{"formula": "B3 (zinc blende) Al0.75Sc0.25N substitutionally doped with 2.08 cation% Zn and 2.08 anion% O", "case": "relaxed lattice parameters and positions (zero stress), one Al35Sc12ZnN47O SQS, no configurational averaging", "xc": "HSE06 on r2SCAN+rVV10 geometries", "remark": "not checked against measurements", "energy relative to the wurtzite phase [meV per formula unit]": 103.3}
{"formula": "Mg/O co-substituted B1-AlN (Mg on 8.33% of cation sites, O on 8.33% of anion sites)", "case": "relaxed lattice parameters and positions (zero stress), one Al44Mg4N44O4 SQS, no configurational averaging", "xc": "r2SCAN+rVV10", "remark": "this method missed its lab check", "energy relative to the wurtzite phase [meV per formula unit]": 250.1}
{"formula": "Hf/C co-substituted B1-Al0.75Sc0.25N (Hf on 8.33% of cation sites, C on 8.33% of anion sites)", "case": "relaxed lattice parameters and positions (zero stress), one Al32Sc12Hf4C4N44 SQS, no configurational averaging", "xc": "HSE06 on r2SCAN+rVV10 geometries", "remark": "the same calculation in r2SCAN+rVV10 missed its lab check", "energy relative to the wurtzite phase [meV per formula unit]": 144.2}
{"formula": "zinc blende ZnO doped with 25% Sr on the cation sites", "case": "relaxed lattice parameters and positions (zero stress), one Zn36Sr12O48 SQS, no configurational averaging", "xc": "LDA", "remark": "not checked against measurements", "energy relative to the wurtzite phase [meV per formula unit]": 44.1}
{"formula": "zinc blende AlN doped with 8.33% Cr on the cation sites", "case": "relaxed lattice parameters and positions (zero stress), one Al44Cr4N48 SQS, no configurational averaging", "xc": "HSE06 on r2SCAN+rVV10 geometries", "remark": "not checked against measurements", "energy relative to the wurtzite phase [meV per formula unit]": 51.2}
{"formula": "B1-phase ZnO with Mg occupying 41.7% of cation sites", "case": "relaxed lattice parameters and positions (zero stress), one Zn28Mg20O48 SQS, no configurational averaging", "xc": "GGA-PBEsol", "remark": "the same calculation in r2SCAN+rVV10 missed its lab check", "energy relative to the wurtzite phase [meV per formula unit]": 34.4}
{"formula": "rock salt GaN with Sc on 58.3% of the cation sites", "case": "stress-free, one quasi-random Sc28Ga20N48 cell", "xc": "r2SCAN+rVV10", "remark": "this method missed its lab check", "energy relative to the wurtzite phase [meV per formula unit]": 30.3}
{"formula": "layered hexagonal (held flat) GaN with Er on 4.17% of the cation sites", "case": "stress-free, one quasi-random Ga46Er2N48 cell", "xc": "r²SCAN", "remark": "not checked against measurements", "energy relative to the wurtzite phase [meV per formula unit]": 461.3}
{"formula": "GaN with 12.5% cation-site Ti doping compensated by 4.17% cation-site vacancies in the layered-hexagonal (h-BN-type) phase, layers held planar", "case": "relaxed lattice parameters and positions (zero stress), one Ga40Ti6N48 SQS, no configurational averaging", "xc": "r2SCAN+rVV10", "remark": "not checked against measurements", "energy relative to the wurtzite phase [meV per formula unit]": 333.9}
{"formula": "zinc blende AlN doped with 4.17% Er on the cation sites", "case": "relaxed lattice parameters and positions (zero stress), one Al46Er2N48 SQS, no configurational averaging", "xc": "r²SCAN", "remark": "not checked against measurements", "energy relative to the wurtzite phase [meV per formula unit]": 55.2}
{"formula": "B3 (zinc blende) AlN substitutionally doped with 2.08 cation% Zn and 2.08 anion% O", "case": "relaxed lattice parameters and positions (zero stress), one Al47ZnN47O SQS, no configurational averaging", "xc": "GGA-PBEsol", "remark": "not checked against measurements", "energy relative to the wurtzite phase [meV per formula unit]": 42.9}
{"formula": "zinc blende AlN doped with 33.3% Sc on the cation sites", "case": "relaxed lattice parameters and positions (zero stress), one Al32Sc16N48 SQS, no configurational averaging", "xc": "LDA", "remark": "not checked against measurements", "energy relative to the wurtzite phase [meV per formula unit]": 103.2}
{"formula": "rock salt AlN with Mg on 12.5% of the cation sites and Ti on 12.5% of the cation sites", "case": "stress-free, one quasi-random Al36Mg6Ti6N48 cell", "xc": "GGA-PBEsol", "remark": "the same calculation in r2SCAN+rVV10 missed its lab check", "energy relative to the wurtzite phase [meV per formula unit]": 57.3}
{"formula": "zinc blende AlN with Y on 33.3% of the cation sites", "case": "stress-free, one quasi-random Al32Y16N48 cell", "xc": "LDA", "remark": "not checked against measurements", "energy relative to the wurtzite phase [meV per formula unit]": 97.9}
{"formula": "Ti-doped zinc-blende GaN (18.8% of cation sites) with 6.25% compensating cation vacancies", "case": "relaxed lattice parameters and positions (zero stress), one Ga36Ti9N48 SQS, no configurational averaging", "xc": "r2SCAN+rVV10", "remark": "not checked against measurements", "energy relative to the wurtzite phase [meV per formula unit]": 32.1}
{"formula": "B1-phase Al0.75Sc0.25N with In occupying 2.08% of cation sites", "case": "relaxed lattice parameters and positions (zero stress), one Al35Sc12InN48 SQS, no configurational averaging", "xc": "GGA-PBEsol", "remark": "the same calculation in r2SCAN+rVV10 missed its lab check", "energy relative to the wurtzite phase [meV per formula unit]": 93.9}